At the DFT (PBEsol) level, Zr5CN4 (C2/m) (+3% isotropic strain within the (001) plane) (remark: doubtful) shows an energy relative to the unstrained cell of 34.38 meV/atom.
According to GFN1-xTB (tight binding), Ga7As6Sb (I-4m2) has a volume of 24.8 Å³/atom.
At the DFT (LDA) level, Zn2GeSiN4 (P21) (+0.5% biaxial strain in the (001) plane) shows a longest distance from N to its first shell of neighbours of 2.029 Å and a strain normal to the (001) plane of -0.353 %.
According to DFT (PBEsol), W2O3Se3 (Cmmm) (at the lattice parameters of W2O3S3) has a density of states within about 0.2 eV of the Fermi level of 0.295 states/eV per atom.
According to DFT (PBE), Ni4B3 (C2/c) (-2% biaxial strain in the (001) plane) has a density of states within about 0.4 eV of the Fermi level of 0.391 states/eV per atom, an energy relative to the unstrained cell of 9.361 meV/atom and a mean in-plane stress, positive in tension of -9.306 GPa.
At the DFT (r2SCAN) level, TiNbN2 (P4/mmm) (+2.4% isotropic strain within the (110) plane) shows a lattice constant a of 3.092 Å, a lattice constant c of 4.428 Å, a density of 6.623 g/cm³, a mean distance to the nearest neighbour of 2.151 Å, a shortest distance from Ti to its first shell of neighbours of 2.151 Å and a longest distance from Ti to its first shell of neighbours of 2.222 Å.
According to PET-OMat-S (machine-learned potential), MgRuP2 (R3m) has an elastic constant C11 of 89.30 GPa, an elastic constant C12 of 97.98 GPa, an elastic constant C13 of 61.05 GPa, an elastic constant C33 of 94.57 GPa and an elastic constant C44 of -13.47 GPa.
According to DFT (PBE), KLi2AuO2 (I4mm) (ε_[110] = +1.5%, uniaxial) has a lattice constant a of 3.960 Å, a lattice constant c of 11.55 Å, a density of 5.172 g/cm³, a mean distance to the nearest neighbour of 2.126 Å, a shortest distance from O to its first shell of neighbours of 2.018 Å and a longest distance from O to its first shell of neighbours of 2.308 Å.
At the DFT (PBE) level, CdZn4SSe4 (Imm2) shows an energy of formation of -0.70 eV/atom.
According to DFT (PBEsol), TiTaNbN3 (C2/c) has an energy of formation of -1.42 eV/atom.
At the MEAM (force field) level, L12 PdCu3 (Pm-3m) (+2% biaxial strain in the (111) plane) (remark: without LO-TO splitting) shows a top optical phonon of 205 cm-1.
At the SevenNet-0 (machine-learned potential) level, Cd4S2SeTe (Cm) (-1.5% uniaxial strain along [010]) shows an energy relative to the unstrained cell of 0.682 meV/atom and a uniaxial stress, positive in tension of -0.500 GPa.
According to HSE06@PBE, SnSi5C6 (C2) (pressure: 5 GPa) has a computed band gap of 2.29 eV.
According to MACE-MPA-0 (machine-learned potential), Ni4GeSi3 (R3) (-1.5% biaxial strain in the (11-20) plane) has a volume of 11.5 Å³/atom.
According to MACE-MPA-0 (machine-learned potential), KLaHf2O6 (Fm-3m) has a longitudinal speed of sound in a polycrystal of 6.219 km/s, a transverse speed of sound in a polycrystal of 3.513 km/s and an elastic Debye temperature of 482.5 K.
According to DFT (PBE), CaRu2P2 (I4/mmm) has a computed band gap of 0.00 eV.
According to LAK, SiGe5P8 (Pm) (remark: doubtful: the gap is so narrow that the bands may be inverted) has a hole mass (harmonic mean over directions) of 0.656 m_e.
According to PBE+D3(BJ), Al2CS (P3m1) has a mean electron mass of 0.38 m_e.
According to DFT (PBE), CrCoCuGa (P4mm) (pressure: 12 GPa) has a density of states within about 0.4 eV of the Fermi level of 0.784 states/eV per atom and a largest spin moment on one atom of 2.737 μB.
According to MACE-MPA-0 (machine-learned potential), In5AlP6 (Cm) (ε_[001] = -1%, uniaxial) has an energy relative to the unstrained cell of 0.701 meV/atom and a uniaxial stress, positive in tension of -0.881 GPa.
According to DFT (PBE), CdHgZn2Se4 (P3m1) (+1% isotropic strain within the (0001) plane) has a computed smallest direct gap of 0.187 eV.
According to DFT (PBE), HfTiO4 (I4_1md) (pressure: 15 GPa) has a mean electron mass of 1.87 m_e.
According to DFT (LDA), GeSiO4 (P2) (remark: doubtful) has a hole mass (harmonic mean over directions) of 4.751 m_e.
According to HSEsol, a sheet of CuAlTe2 has an ionization energy of 5.11 eV.